First-principles data

formula & space group & method & formation energy [eV/atom] \\
\hline
tetragonal ZnNi$_{2}$Mo & P4/mmm, no. 123 & r2SCAN & -0.1 \\